DFT results

When Ti6Ir5Zn [C2/m] is calculated with r2SCAN meta-GGA, the CIE 1976 lightness is 78, the CIELAB red-green coordinate a* is 2, the CIELAB yellow-blue coordinate b* is 3 and the CIELAB chroma is 4.

When Na6InSn2 intermetallic [R-3m, rhombohedral] is calculated with r2SCAN meta-GGA, the CIE 1976 lightness is 74, the CIELAB red-green coordinate a* is 2, the CIELAB yellow-blue coordinate b* is -11 and the CIELAB chroma is 11.

When the lanthanum ruthenium germanide La3Ru2Ge7 [Cmmm, orthorhombic] is calculated with r2SCAN meta-GGA, the CIE 1976 lightness is 77, the CIELAB red-green coordinate a* is -2, the CIELAB yellow-blue coordinate b* is 2 and the CIELAB chroma is 2.

We ran r2SCAN meta-GGA on Ag2In6Sn intermetallic [C2/m, monoclinic] and found that its CIE 1976 lightness is 91, its CIELAB red-green coordinate a* is 1, its CIELAB yellow-blue coordinate b* is 1 and its CIELAB chroma is 1.

When SrNi2In intermetallic [R3m, rhombohedral] is calculated with r2SCAN meta-GGA, the CIE 1976 lightness is 79, the CIELAB red-green coordinate a* is 6, the CIELAB yellow-blue coordinate b* is 5 and the CIELAB chroma is 7.

We ran r2SCAN meta-GGA on Zr4IrPd3 intermetallic [Pm, monoclinic] and found that its CIE 1976 lightness is 76, its CIELAB red-green coordinate a* is 0.00, its CIELAB yellow-blue coordinate b* is 4 and its CIELAB chroma is 4.

We ran r2SCAN meta-GGA on Y6SiAs2Se3 [C2/m] and found that its CIE 1976 lightness is 59, its CIELAB red-green coordinate a* is 1, its CIELAB yellow-blue coordinate b* is -3 and its CIELAB chroma is 3.

When the copper gold antimonide CuAuSb2 [Amm2, orthorhombic] is calculated with r2SCAN meta-GGA, the CIE 1976 lightness is 82, the CIELAB red-green coordinate a* is -2, the CIELAB yellow-blue coordinate b* is 7 and the CIELAB chroma is 7.